According to PBEsol, the (10-11) surface of Ta2VN3 (P-62m) (4.8 Å film) has an ionization potential (IP) of 4.1 eV.

According to HSE06, the (0 1 0) HfZrS4 surface (P21/m) (7.5-Å-thick slab) has an ionization potential (IP) of 6.0 eV.

According to PBE, the (001) surface of rock-salt GaN (Fm-3m) (12.7 Å film) has an ionization potential (IP) of 4.7 eV. Experimentally, GaN (P63mc) has an ionisation energy of 7.5 eV (p-type; sum of electron affinity and band gap).

At the HSE06 level, the (0 1 0) ZnCd2Hg3S3Te3 surface (Cm) (13.0-Å-thick slab) shows an ionization potential (IP) of 5.8 eV.

According to PBEsol, the (1 1 0) ScAlN2 surface (P4/mmm) (8.7-Å-thick slab) has an ionization potential (IP) of 3.7 eV.

According to r2SCAN, the (1 1 0) K2BrI surface (P4/mmm) (14.8-Å-thick slab) has an ionization potential (IP) of 5.5 eV.

At the HSE06@PBE level, the (100) surface of Al3PAs2 (I-4m2) (9.9 Å film) shows an ionization potential (IP) of 5.8 eV.

According to HSE06@PBE, the (1 0 1) surface plane of argutite (germanium dioxide) (4.8-Å-thick slab) has an ionization potential (IP) of 9.5 eV.